Simulation summary

Q: What does r²SCAN give for Ta2NbRu (Fm-3m)?
A: The V/N is 17 Å3/atom.

Task: estimate the rSCAN result for Cd4Se2STe (Cmmm).
Answer: calculated bandgap energy 0.0 eV

Task: estimate the rVV10 result for CoFBr (P2_1/m).
Answer: net magnetic moment μ 1.0 μ_B/atom

Task: estimate the PET-MAD-S 1.6 (machine-learned potential) result for RuPdGa2 (P4/mmm).
Answer: compression modulus 185 GPa

Task: estimate the HSE result for Sc2C (scandium carbide) (I4_1/amd) (remark: doubtful: it includes the strain energy of another functional's geometry).
Answer: enthalpy of formation -0.6 eV atom⁻¹

Q: What does HSE give for Cs2Li2ThO4 (cesium lithium thorium oxide) (C2/m) (remark: without LO-TO splitting)?
A: The ω_max(Γ) is 567 cm-1.

Task: estimate the GGA-PBEsol result for Fe3Ge (iron germanide) (Pm-3m) ((001) plane strained biaxially by +1.6%, remaining dimensions unchanged) (remark: without LO-TO splitting).
Answer: ω_max(Γ) 269 cm-1

Q: What does HSE give for MgGa2HfO6 (R3)?
A: The frequency of the lowest Γ-point optical mode (negative values denote imaginary frequencies) is 144.5 cm-1.

Task: estimate the r²SCAN result for In2P2S2Te5Se (P1).
Answer: V/N 33 Å3/atom

Q: What does SevenNet-l3i5 (machine-learned potential) give for NbMoN (P4/nmm) (remark: without LO-TO splitting)?
A: The ω_max(Γ) is 512 cm-1.

Task: estimate the GGA-PBEsol result for MgCdHg3O5 (magnesium cadmium mercury oxide) (P1) (remark: doubtful).
Answer: mean clamped-ion dielectric constant 7.057 and long-wavelength refractive index n_∞ averaged over polarisation directions 2.656

Task: estimate the WC result for Ag5Sn (R32) (+3.6% biaxial strain in the (10-10) plane).
Answer: DOS near E_F (about ±0.2 eV) 0.261 states/eV per atom

Q: What does MS-B86bl give for Zr2AgAl (P4/mmm)?
A: The enthalpy of formation is -0.3 eV atom⁻¹.

Q: What does HSE give for V2Ga3 (C2/m) (on the lattice of V2Al3)?
A: The calculated bandgap energy is 0.0 eV.

Task: estimate the HSE result for Ca2SnO4 (calcium tin oxide) (Pbam) (biaxially strained by -1.5% in the (001) plane).
Answer: calculated direct gap E_g,dir 4.655 eV, energy difference ΔE with respect to the unstrained lattice 5.014 meV atom⁻¹ and average in-plane normal stress (+ tensile, − compressive) -4.180 GPa
In experiments on unstrained Ca2SnO4 (Pbam), the band gap is 5.05 eV.

Q: What does LDA give for YLiOSe (R3m)?
A: The frequency of the lowest Γ-point optical mode (negative values denote imaginary frequencies) is 126.7 cm-1, the mean clamped-ion dielectric constant is 5.769, the long-wavelength refractive index n_∞ averaged over polarisation directions is 2.402 and the birefringence Δn (n_e − n_o) is -0.155.

Task: estimate the r²SCAN result for the Rh-Pt-Al compound RhPtAl2 (I4/mmm).
Answer: (ρλ)_ab 17.99 10⁻¹⁶ Ω m² and ρλ along the c-axis 6.433 10⁻¹⁶ Ω m²

Task: estimate the GAM result for AgRb4CsO2Te (P4/mmm) (remark: doubtful).
Answer: mean clamped-ion dielectric constant 3.597 and long-wavelength refractive index n_∞ averaged over polarisation directions 1.897

Task: estimate the r2SCAN+D3(BJ)-ATM result for Pd5SnSe2 (palladium tin selenide) (I4/mmm) (biaxially strained by -3% in the (001) plane).
Answer: V/N 18 Å3/atom

Q: What does PET-OMat-S (machine-learned potential) give for zinc-blende GaSb (F-43m)?
A: The enthalpy of formation is -0.1 eV atom⁻¹.
In the lab, GaSb (F-43m) shows a formation enthalpy of -44 kJ/mol (zincblende, 298 K).

Q: What does r²SCAN give for Ag2SiS3 (Imm2)?
A: The V/N is 21 Å3/atom.

Task: estimate the SOGGA result for Cd2MnTe3 (cadmium manganese telluride) (P6_3mc) (remark: not the ground state).
Answer: enthalpy of formation -0.2 eV atom⁻¹

Q: What does GGA-PBEsol give for the Ca-Pd compound Ca2Pd (I4/mcm) (remark: without LO-TO splitting)?
A: The ω_max(Γ) is 203 cm-1.

Task: estimate the evGW0@r2SCAN result for Zn3Cd3S2Te4 (Cm).
Answer: calculated bandgap energy 1.3 eV